Simulation summary

Within HISS, a Sr-on-Hf substitution (Sr<sub>Hf</sub>) in monoclinic hafnia (μ<sub>tot</sub>(q = +1) = 1 μB, μ<sub>tot</sub>(q = 0) = 0 μB, q = 0 in a metastable atomic configuration) (remark: such values missed their lab check) is found to have a vertical PL energy, conduction band electron captured by the defect at q = +1 of 3.91 eV.